Computed values

Calculations on 650 °C-grown Ge with 10^20.1/cm³ Ga doping with VASP (PBEsol) (remark: in holes, at the solubility limit) yield a log10 doping limit (cm⁻³) of 20.80. With VASP (PBEsol with hybrid band edges), we obtain for WS2, doped with 10^20.7 cm⁻³ Ta, grown at 900 °C with anion share 0.6 (remark: in holes, at the solubility limit) a log10 doping limit (cm⁻³) of 19.92. With HSE (33% exact exchange) defect energies in mass action, we obtain for ZnTe doped to 10^17.1 cm⁻³ with arsenic and grown at 700 °C with the anion chemical potential a fraction 0.5 of the way from the anion-poor to the anion-rich limit (remark: in holes, at the solubility limit) a log10 doping limit (cm⁻³) of 18.57. Calculations on SnSe, doped with 10^17.5 cm⁻³ Tl, grown at 450 °C with anion share 1 with our DFT code (r2SCAN) (remark: in holes, at the solubility limit) yield a log10 doping limit (cm⁻³) of 20.59.